r2SCAN run on Rh3PtCu [R3m], at 2.5 GPa finished: average volume per atom = 13.6 Å³/atom
CHGNet 0.3.0 (machine-learned potential) run on CaNi3O4 [Pm-3n] finished: average volume per atom = 11.1 Å³/atom